Calculated properties

formula  symmetry  system  measured  functional  remark  result
Ti2Nb2CN3  I4/mmm  P substituting for N (next to 2 Nb and 4 Ti), 1 in 12  -  LDA  -  lattice parameter a 4.343 Å; c lattice constant 8.698 Å; mean dopant–neighbour distance over the 6 closest atoms 2.343 Å; relative change in volume per atom 3.300 %
RuIr5  C2/m  (100) surface, 4.4 Å film  -  LDA  -  E_surf 2.9 J/m^2
HfPt2SSe5  Cm  2D sheet, 2L  -  vdW-DF-C09  doubtful: the cells may differ in a second way, such as a distortion that only some of them made, so their differences needn't come from the stated change  IP 5.4 eV
MnFePdPt5  Amm2  -  -  MACE-MPA-0 (machine-learned potential)  -  Hill shear modulus 88.18 GPa; aggregate Young's modulus Y (VRH) 234.0 GPa; highest phonon frequency at q = 0 for the cell used in the calculation 204.1 1/cm
HgCdSTe  P-4m2  Ga_{Cd}, x_Ga = 12.5%  -  PBE  -  calculated HOMO-LUMO gap 0.000 eV
NaTh3  Pm-3m  -  -  PET-MAD-S 1.6 (machine-learned potential)  -  cell volume per atom 31 Å³/atom
hcp Cu  P6_3/mmc  (11-20) slab, 6.4 Å thick  Cu (Fm-3m): mean surface energy 1.72 J/m² (at melting point)  SevenNet-l3i5 (machine-learned potential)  -  E_surf 1.6 J/m^2
Ba2SnO4  -  (001) film, about 13 Å thick, with Sr for the outermost Ba  -  rev-vdW-DF2  -  IP 4.8 eV
fluorite-type CoSi2  -  (111) slab, 9.2 Å thick  CoSi2 (Fm-3m): work function 4.4 eV (approximate mid-value of reported values)  PBE  -  work function Φ 5.2 eV
Ba2PbSnO6  C2/m  neutral Ba vacancy, 30-atom cell  -  LDA  -  total spin magnetic moment of the cell 2 μB; largest local magnetic moment (spin contribution) 0.149 μB
CuAl2-type FeSn2  -  (101) slab, 8.1 Å thick  -  PBEsol  not the ground state  E_surf 0.9 J/m^2
MoCr3B4  Amm2  W_{Cr} (site 2 of 2), x_W = 11.1%  -  PBEsol  -  lattice parameter a 5.926 Å; lattice parameter b 2.993 Å; c lattice constant 8.024 Å; mean dopant–neighbour distance over the 7 closest atoms 2.280 Å; relative change in volume per atom 2.214 %
Pb2HfZrO6  Pmm2  -  -  PBEsol  -  lattice parameter a 4.109 Å; lattice parameter b 8.221 Å; c lattice constant 4.226 Å; calculated density 9.074 g/cm3; ⟨dNN⟩ 2.130 Å; average nearest-neighbor distance around Zr (CN = 6) 2.093 Å
Ti2SO3  Amm2  -  -  PBE  doubtful: it includes the strain energy of another functional's geometry  E_form -2.5 eV/atom
Zr2Se3S  Cm  -  -  optB86b-vdW  doubtful: it includes the strain energy of another functional's geometry  E_form -1.5 eV/atom
wurtzite ZnSe  P63mc  (10-10) surface, 10.3 Å film  bulk ZnSe (wurtzite, P63mc): band gap 2.8 eV (0 K, direct)  PBEsol  -  calculated band gap Eg 1.7 eV
BaTiO3  Pmm2  v_{Ba}^{×}, biaxially strained by +1.5% in the (100) plane, supercell of 30 atoms, pure-element chemical potentials  -  PET-OMat-S (machine-learned potential)  -  formation energy E_f 8.3 eV
In5GaSe6  -  2D sheet  -  PBEsol  -  electron affinity 4.0 eV
Ag  Fm-3m  -  -  rev-vdW-DF2  doubtful  DOS within ~0.2 eV of EF 0.260 states/eV per atom
CrF2  P2_1/c  O_{F}, 12.5% O doping, -1.2% biaxial strain in the (100) plane  -  r2SCAN+rVV10  -  total spin magnetic moment of the cell 15 μB; largest local magnetic moment (spin contribution) 3.074 μB
beta-tin-type InSb  -  -  -  r2SCAN+SOC  -  DOS within ~0.4 eV of EF 0.414 states/eV per atom
V2RhCoGe2  Pmn2_1  -  -  PBEsol  -  E_form -0.4 eV/atom
B2PN  Cm  -  -  GW (G₀W₀@PBE)  -  calculated band gap Eg 2.8 eV
clinoenstatite-type MgGeO3  -  -  MgGeO3 (phase not stated): formation enthalpy -1208.3 kJ/mol (298 K)  r2SCAN  doubtful: it includes the strain energy of another functional's geometry  E_form -2.4 eV/atom